Calculated properties

Compound, System, Functional, Remark, Reaction energy [eV]
regular Si-N bond near the interface of nitrided SiO2 on the polar faces of 4H-SiC, "1.2 Å into the 4H-SiC from interface 2, the C face, (000-1), of 4H-SiC against nitrided SiO2, total charge 0, reaction: among the atoms of Si-N + H2O, a step that breaks O-H and forms N-H and Si-O", RPBE, one path at one site in one model; not checked against measurements, 0.18
an O vacancy near the interface of Al2SiO5 on GaN(0001), "2.4 Å into the amorphous Al2SiO5 from interface 1, the Ga face, (0001), of GaN against Al2SiO5, total charge +1, reaction: among the atoms of Si-H-Si, a step that breaks O-Al, O-Si, O-Al and Si-H and forms O-H, Al-O and Si-Si", HSE06, one path at one site in one model; the products have a lower arrangement; not checked against measurements, 0.94
a regular Si-O bond near the interface of HfO2/SiO2 on Si(110), "1.0 Å into the amorphous SiO2 from interface 1, the upper (110) face of Si against SiO2, total charge 0, reaction: among the atoms of Si-O + H2, a step that breaks H-H and forms O-H and Si-H", HSE06, one path at one site in one model; may include a change elsewhere in the stack; the reactants have a lower arrangement; not checked against measurements, 0.88
"near-interfacial V_O in an amorphous HfO2/SiO2 bilayer, both layers amorphous", "0.6 Å into the amorphous HfO2 from interface 2, total charge +2, reaction: H in the O vacancy + H on a nearby anion → the vacancy + H2", HSE06, one path at one site in one model; may include a change elsewhere in the stack; the reactants have a lower arrangement; the products have a lower arrangement; not checked against measurements, 0.30